Computed values

| compound | space group | theory | formation enthalpy [eV per atom] |
|---|---|---|---|
| F3O3Tl3W | P2_1 | r2SCAN+rVV10 | -2.09 |
| BaLu2F8 (barium lutetium fluoride) | I-42m | GGA-PBE | -3.64 |
| Zr2Cr3B14 (zirconium chromium boride) | P-6m2 | r²SCAN | -0.41 |
| NaCrTiO4 (sodium chromium titanium oxide) | P2_1/m | LDA | -2.66 |